We ran rVV10 on Sb substituting for S (site 2 of 7) in Nb2Mo2S7Se in Pm (1 in 14) and found that its density of states within about 0.4 eV of the Fermi level is 0.541 states/eV per atom.
We ran M06-SX on the Sb(Sn) defect in Mg2SiSnSr in I4mm, No. 107 (1 in 5) and found that its density of states within about 0.4 eV of the Fermi level is 0.245 states/eV per atom.
We ran HSE06 on the V(Ge) (q = 0) defect (6-fold site) in Ge2IrPt in P21/m, No. 11 (32-atom cell) and found that its density of states within about 0.4 eV of the Fermi level is 0.247 states/eV per atom.
When the Rh(Al) (q = 0) defect (site 5 of 6) in Al6Ir3Rh in P3m1, No. 156 (30-atom cell) is calculated with vdW-DF2, the density of states within about 0.4 eV of the Fermi level is 0.515 states/eV per atom.
We ran LDA on C8Hf7Ti in C2/m, No. 12 and found that its density of states within about 0.4 eV of the Fermi level is 0.153 states/eV per atom.
When a neutral B interstitial in NbMnAu2 in P4/mmm (32-atom cell) is calculated with BEEF-vdW, the density of states within about 0.4 eV of the Fermi level is 0.718 states/eV per atom, the net spin moment of the cell is 0.000 μB and the largest spin moment on one atom is 3.717 μB.
We ran PBEsol on the Li(Al) defect in C16 Al2Cu (6.25% Li) and found that its density of states within about 0.4 eV of the Fermi level is 0.346 states/eV per atom.
We ran PBEsol on a neutral Sc vacancy (20-fold site) in Sc3Fe7Ga2 in C2/m (36-atom cell) and found that its density of states within about 0.4 eV of the Fermi level is 0.937 states/eV per atom, its spin polarisation near the Fermi level is -12.40 %, its net spin moment of the cell is 30.09 μB and its largest spin moment on one atom is 1.799 μB.